First-principles data

## double perovskite CoFeLa2O6 in R-3, no. 148
HISS results
remark: doubtful
conduction-band effective mass: 0.92 m_0

## Al3GaAsSb3 in R3m, no. 160, +3% axial strain in the [1-100] direction
AM05 results
remark: doubtful: the gap is so narrow that the bands may be crossed or inverted
theoretical bandgap: 0.0 eV

## TiZr3S8 in R-3m, no. 166
DFT (PBEsol) results
highest Γ-point phonon frequency of the simulation cell: 339.8 cm⁻¹

## Heusler Co2MnGe, (001) biaxial strain, ε = -1.5%
HSE06 hybrid DFT results
lowest ω_opt(Γ) (< 0 if imaginary): 214.8 cm⁻¹

## Ti2Mg2SrO7 in Imm2, no. 44, under 12 GPa pressure
r2SCAN meta-GGA results
a-axis length: 3.904 angstrom
cell length b: 16.15 angstrom
unit-cell edge length c: 3.929 angstrom
crystallographic density Dx: 4.610 g/cm3
average nearest-neighbor distance ⟨dNN⟩: 1.975 angstrom
minimum first-shell distance around Mg: 1.966 angstrom

## CrMgCl6 in R-3, no. 148
PBEsol+SOC results
magnetic moment: 0.2 μB/atom

## 3R-WS2 in R3m, no. 160
SCAN+rVV10 results
theoretical bandgap: 1.2 eV
experiment: optical gap 2.07 eV (3R)

## Ni5Ta in P-62m, no. 189
r2SCAN meta-GGA results
remark: without LO-TO splitting
maximum zone-center phonon frequency (no LO-TO splitting): 296 cm⁻¹

## LaSbS2F2 in Pmn21, no. 31
HSE06+D3(BJ) results
remark: without LO-TO splitting
maximum zone-center phonon frequency (no LO-TO splitting): 390 cm⁻¹

## Al4Ca in I4/mmm, no. 139
WC results
theoretical bandgap: 0.0 eV

## AgRbCsSb in Ama2, no. 40, (001) biaxial strain, ε = +3%
r2SCAN meta-GGA results
static dielectric constant κ: 12

## MgY2GeN4 in I-42m
PET-OMat-S (machine-learned potential) results
mean atomic volume: 15 Å³/atom

## HgNiYSi2 in I-4m2, no. 119
LAK results
mean atomic volume: 18 Å³/atom

## NbHf2N in Cmmm, no. 65
DFT (PBEsol) results
lowest ω_opt(Γ) (< 0 if imaginary): 116.9 cm⁻¹

## Cd2Br3Cl3 in C2, no. 5, under 1.5 GPa pressure
r2SCAN meta-GGA results
lowest ω_opt(Γ) (< 0 if imaginary): 36.10 cm⁻¹
direction-averaged optical dielectric constant: 3.768
orientationally averaged refractive index in the long-wavelength limit: 1.941

## Ca3MgO4 in P-43m, no. 215, with the lattice vectors of MgCd3O4
DFT (PBEsol) results
theoretical minimum direct band gap: 3.059 eV

## CaMgAgLa in F-43m
DFT (PBEsol) results
lowest ω_opt(Γ) (< 0 if imaginary): 70.02 cm⁻¹

## ZrGeO4 in Cmmm, no. 65, under 4 GPa pressure
N12 results
theoretical bandgap: 1.7 eV

## AlAg5 in P4/mmm, no. 123, +1.5% axial strain in the [100] direction
PET-OMAD-S (machine-learned potential) results
strain energy per atom: 0.821 meV per atom
σ_uniaxial (tensile > 0): 0.969 GPa

## Pt3CaP in P4mm, no. 99
OFR2 results
heat of formation: -0.9 eV per atom

## chalcopyrite MgSiAs2 in I-42d, no. 122, (110) biaxial strain, ε = -1%
PET-OMat-S+D3(BJ) (machine-learned potential) results
mean atomic volume: 23 Å³/atom

## GeS2 in Ibam, no. 72, with the lattice vectors of SiS2
DD-r2SCANH results
theoretical minimum direct band gap: 3.888 eV

## CuZn2Mg3 in Cmmm, no. 65, with the lattice vectors of Mg3Au2Cu
HSE06 hybrid DFT results
lowest ω_opt(Γ) (< 0 if imaginary): 40.48 cm⁻¹

## La4SrBa2O9 in R3, no. 146
r2SCAN meta-GGA results
conduction-band effective mass: 0.62 m_0